DFT results

| compound | space group | theory | result | experiment |
|---|---|---|---|---|
| YAlN2 | P3m1 | r2SCAN+rVV10 | ρ 4.60 g cm⁻³; decomposition energy ΔE_d (compound minus competing phases) 317 meV/atom; cohesive energy E_c 5.96 eV/atom | - |
| Be(OH)F | #9 | DFT (r2SCAN) | ρ 2.14 g cm⁻³; decomposition energy ΔE_d (compound minus competing phases) -19 meV/atom | - |
| Na2CoRhO4 | P-3m1 | r2SCAN+U | ρ 5.57 g cm⁻³; decomposition energy ΔE_d (compound minus competing phases) 52 meV/atom | - |
| Tc2RhSi2 | #139 | DFT (PBEsol) | ρ 9.13 g cm⁻³; density of states at the Fermi level 0.61 per eV per atom | - |
| Ba2RhH4 | I4/mmm | r2SCAN+rVV10 | ρ 5.62 g cm⁻³; cohesive energy E_c 3.29 eV/atom; density of states at the Fermi level 0.171 per eV per atom | - |
| AgBiHgI6 | #149 | r2SCAN+rVV10 | ρ 6.35 g cm⁻³; decomposition energy ΔE_d (compound minus competing phases) 63 meV/atom; cohesive energy E_c 2.02 eV/atom | - |
| KBeB3N4 | #26 | DFT (r2SCAN) | ρ 1.86 g cm⁻³; decomposition energy ΔE_d (compound minus competing phases) -11 meV/atom; cohesive energy E_c 5.96 eV/atom | - |
| Th2GeTe | R-3m | DFT (r2SCAN) | ρ 9.10 g cm⁻³; decomposition energy ΔE_d (compound minus competing phases) -46 meV/atom; cohesive energy E_c 5.69 eV/atom; density of states at the Fermi level 0.44 per eV per atom | - |
| RaAgAu | #47 | DFT (r2SCAN) | ρ 9.58 g cm⁻³; decomposition energy ΔE_d (compound minus competing phases) 9 meV/atom; cohesive energy E_c 3.10 eV/atom; density of states at the Fermi level 0.32 per eV per atom | - |
| NaBeF3 | #4 | r2SCAN+rVV10 | ρ 2.57 g cm⁻³; cohesive energy E_c 4.87 eV/atom | - |
| CaRhGeH | #129 | DFT (r2SCAN) | ρ 5.57 g cm⁻³; decomposition energy ΔE_d (compound minus competing phases) 25 meV/atom; cohesive energy E_c 4.20 eV/atom; density of states at the Fermi level 0.19 per eV per atom | - |
| half-Heusler YAuPb | - | DFT (r2SCAN) | ρ 10.43 g cm⁻³; decomposition energy ΔE_d (compound minus competing phases) -97 meV/atom; cohesive energy E_c 4.28 eV/atom; density of states at the Fermi level 0.03 per eV per atom | - |
| Ni3CdBiS2 | #166 | DFT (PBEsol) | ρ 8.21 g cm⁻³; density of states at the Fermi level 0.39 per eV per atom | - |
| Ti2MoFe | #225 | DFT (r2SCAN) | ρ 7.02 g cm⁻³; decomposition energy ΔE_d (compound minus competing phases) 103 meV/atom; cohesive energy E_c 4.99 eV/atom; density of states at the Fermi level 1.05 per eV per atom | - |
| Na2TaNbS4 | P-6m2 | DFT (r2SCAN) | ρ 5.26 g cm⁻³; decomposition energy ΔE_d (compound minus competing phases) 8 meV/atom; cohesive energy E_c 4.94 eV/atom | - |
| LiSnSe2 | #141 | r2SCAN+rVV10 | ρ 5.36 g cm⁻³; decomposition energy ΔE_d (compound minus competing phases) 17 meV/atom; cohesive energy E_c 3.44 eV/atom; density of states at the Fermi level 0.22 per eV per atom | - |
| full-Heusler Sr2AuBi | - | r2SCAN+rVV10 | ρ 7.80 g cm⁻³; decomposition energy ΔE_d (compound minus competing phases) 39 meV/atom; cohesive energy E_c 3.53 eV/atom | - |
| LaMg2Ga2 | #139 | DFT (r2SCAN) | ρ 4.74 g cm⁻³; decomposition energy ΔE_d (compound minus competing phases) -20 meV/atom; cohesive energy E_c 3.13 eV/atom; density of states at the Fermi level 0.33 per eV per atom | - |
| Ba3Sc2O5Cl2 | #139 | DFT (r2SCAN) | ρ 4.96 g cm⁻³; decomposition energy ΔE_d (compound minus competing phases) -16 meV/atom; cohesive energy E_c 5.95 eV/atom | - |
| Li4Rh6PtGe6 | #229 | DFT (r2SCAN) | ρ 8.26 g cm⁻³; decomposition energy ΔE_d (compound minus competing phases) 128 meV/atom; cohesive energy E_c 4.49 eV/atom; density of states at the Fermi level 0.51 per eV per atom | - |
| TiWB2O8 | #119 | DFT (r2SCAN) | ρ 6.26 g cm⁻³; decomposition energy ΔE_d (compound minus competing phases) 40 meV/atom; cohesive energy E_c 6.60 eV/atom | - |
| SrIr3Ge2 | #191 | DFT (r2SCAN) | ρ 12.63 g cm⁻³; decomposition energy ΔE_d (compound minus competing phases) 45 meV/atom; cohesive energy E_c 5.71 eV/atom; density of states at the Fermi level 0.39 per eV per atom | - |
| RbBO2 | #227 | DFT (PBEsol) | ρ 5.03 g cm⁻³ | - |
| Y2Rh3Si | #166 | DFT (r2SCAN) | ρ 8.28 g cm⁻³; decomposition energy ΔE_d (compound minus competing phases) 23 meV/atom; cohesive energy E_c 5.87 eV/atom; density of states at the Fermi level 0.49 per eV per atom | - |
| Ga7As5Se2Br2 | Imm2 | r2SCAN+rVV10 | ρ 4.98 g cm⁻³; cohesive energy E_c 3.39 eV/atom | - |
| Ruddlesden–Popper Cs2SnI2Cl2 | - | r2SCAN+rVV10 | ρ 4.06 g cm⁻³; decomposition energy ΔE_d (compound minus competing phases) -8 meV/atom; cohesive energy E_c 3.11 eV/atom | - |
| Os2BeB | #187 | DFT (r2SCAN) | ρ 15.42 g cm⁻³; decomposition energy ΔE_d (compound minus competing phases) 128 meV/atom; cohesive energy E_c 6.70 eV/atom; density of states at the Fermi level 0.38 per eV per atom | - |
| Cs4MnZr2Cl12 | P3m1 | r2SCAN+rVV10 | ρ 3.56 g cm⁻³; decomposition energy ΔE_d (compound minus competing phases) 65 meV/atom; cohesive energy E_c 4.01 eV/atom | - |
| MgIr2In | #225 | DFT (r2SCAN) | ρ 13.81 g cm⁻³; decomposition energy ΔE_d (compound minus competing phases) 15 meV/atom; cohesive energy E_c 4.92 eV/atom; density of states at the Fermi level 0.26 per eV per atom | - |
| TiH3 | #223 | DFT (r2SCAN) | ρ 3.71 g cm⁻³; decomposition energy ΔE_d (compound minus competing phases) 177 meV/atom; density of states at the Fermi level 0.28 per eV per atom | - |
| Na2Ba(O2)2 | #12 | r2SCAN+rVV10 | ρ 4.06 g cm⁻³; decomposition energy ΔE_d (compound minus competing phases) 30 meV/atom; cohesive energy E_c 3.87 eV/atom | - |
| D022 NbAl3 | #139 | DFT (r2SCAN) | ρ 4.58 g cm⁻³; decomposition energy ΔE_d (compound minus competing phases) -79 meV/atom; cohesive energy E_c 4.78 eV/atom; density of states at the Fermi level 0.13 per eV per atom | NbAl3 (DO22, I4/mmm): density = 4.5 g/cm³ (approximate) |